Calculated properties

Calculations on Mn2Al (101) (I4/mmm) (10.5 Å thick film) with r2SCAN (remark: doubtful) yield a calculated band gap of 0.00 eV.

With r2SCAN, we obtain for the (11-20) surface of CsIBr2 (R-3m) (16.1 Å film) an ionization potential of 6.09 eV.

Calculations on the (100) surface of Cs2AgBiCl6 (I4/m) (7.5 Å film) with HSE06 yield an electron affinity of 3.32 eV.

Calculations on Cd substituting for Au in Nb3Au (P4/mmm) (1 in 8) with LDA (remark: doubtful: it includes the strain energy of another functional's geometry) yield a substitution energy of 0.74 eV.

Calculations on a neutral In-on-Cr antisite in InCrO3 (R-3) (40-atom cell) with SCAN+rVV10 yield a calculated widest gap near the Fermi level of 1.917 eV and a calculated gap between filled and empty levels of 1.917 eV.

Calculations on Cs2PbCl2At2 (100) (I4/mmm) (11.3 Å thick film) with HSE06 yield a calculated smallest direct gap of 3.262 eV.

With rev-vdW-DF2, we obtain for a 2D form of InRhBr6 (C2) (2-layer slab) an ionization potential of 6.58 eV.

Calculations on HfZr4Zn5 (110) (P4/mmm) (4.6 Å thick film) with r2SCAN yield a surface energy of 1.85 J/m².

When Cu (phase not stated) is measured, the work function is 4.42 eV (W0 in W = W0 + alpha T, extrapolated to 0 K, thermionic emission). Calculations on 9R Cu (0001) (12.4 Å thick film) with PBEsol (remark: doubtful: the k-mesh, or the interpolation on it, may be too coarse) yield a work function of 5.04 eV.

Calculations on S_Se in MgCd2SeTe2 (C2) (1/4 substitution) with HSE06 yield a calculated widest gap near the Fermi level of 1.259 eV and a calculated gap between filled and empty levels of 1.259 eV.

Calculations on Gd substituting for Y in MgY2Ag5 (I4/mmm) (1 in 8) with PBEsol yield a substitution energy of 0.12 eV.

Calculations on neutral v_Ir (site 3 of 3) in Ca2Ir4ZnP3 (P-4m2) (30-atom supercell, referenced to the pure elements) with PET-OMat-S (machine-learned potential) yield a formation energy of 0.09 eV.

With rVV10, we obtain for Bi_Sb (site 3 of 4) in HgGa4Sb4Te (R3m) (1/16 substitution) (remark: doubtful: it includes the strain energy of another functional's geometry) a substitution energy of 0.38 eV.

Measurements on bulk CoPt (phase not stated) find a band gap of 0 eV (metallic, no gap). Calculations on CoPt (101) (P4/nmm) (10.0 Å thick film) with HSE12s yield a calculated band gap of 0.00 eV.

With PBEsol, we obtain for neutral Ti_Ge (next to 5 Ge, 2 Mo and 3 Ti) in TiMo2Ge6 (C222) (36-atom supercell, referenced to the pure elements) a formation energy of -0.03 eV.

With LDA, we obtain for SnGeBi4Te8 (P2/m) (remark: doubtful: it includes the strain energy of another functional's geometry) a formation energy of -0.18 eV per atom.

Calculations on CaCu2Zn2 (I4/mmm) with MS-B86bl yield a density of states within about 0.4 eV of the Fermi level of 0.420 states/eV per atom.

Calculations on Mn substituting for Zn in Cd2HgZnTe4 (P-42m) (1 in 4) with LDA (remark: doubtful: it includes the strain energy of another functional's geometry) yield a substitution energy of 1.30 eV.

With vdW-DF3-opt1, we obtain for Y5Ag (P4/mmm) a volume of 28.4 Å³ per atom.

With PBEsol, we obtain for AgAu2InSb2 (P-4m2) a density of states within about 0.4 eV of the Fermi level of 0.367 states/eV per atom.

Calculations on neutral v_Si (next to 1 Nb, 5 Si and 4 Ti) in HfTiNbSi6 (Cm) (supercell of 36 atoms) with HSE06 yield a density of states within about 0.4 eV of the Fermi level of 0.415 states/eV per atom.

With vdW-DF-C09, we obtain for BaMgCu (100) (P4/nmm) (10.8 Å thick film) (remark: doubtful: it includes the strain energy of another functional's geometry) a surface energy of 0.94 J/m².

Calculations on InGa5TeSe3S2 (Cm) with r2SCAN+D3(BJ) yield a formation energy of -0.65 eV per atom.

With r2SCAN+rVV10, we obtain for CrAu3 (I4/mmm) a density of states within about 0.4 eV of the Fermi level of 0.274 states/eV per atom and a largest spin moment on one atom of 3.916 μB.